Calculated properties

a-Si$_2$N$_2$O (NH$_2$: 1.7 nm⁻², OH: 3.4 nm⁻², NH: 3.4 nm⁻²), recoil ejection of H from the surface, kick along the outward normal to the H atom, which has 1 H-O bond to the surface and lies 1.06 Å below the highest atom, 1.18 nm² cell at 0 K, one trajectory after a recoil of 7.368 eV
functional: r2SCAN molecular dynamics
remark: a learned potential made the glass
kinetic energy of the H along the normal (at 1.45 fs): 6.71 eV
kinetic energy of the H along the normal (at 3.05 fs): 4.30 eV
kinetic energy of the H along the normal (at 5.04 fs): 1.70 eV
kinetic energy of the H along the normal (at 9.26 fs): 0.30 eV
kinetic energy of the H along the normal (at 21.58 fs): 0.04 eV

Si(110), with one H on each top Si atom, then modified (added HCl: 0.8 per nm²), recoil ejection of H from the surface, kick along the outward normal to the H atom, which has 1 H-Si bond to the surface and is outermost, 1.25 nm² cell at 0 K, one trajectory after a recoil of 3.875 eV
functional: r2SCAN molecular dynamics
kinetic energy of the H along the normal (at 2.08 fs): 2.79 eV
kinetic energy of the H along the normal (at 4.75 fs): 1.35 eV
kinetic energy of the H along the normal (at 8.68 fs): 0.59 eV
kinetic energy of the H along the normal (at 14.18 fs): 0.30 eV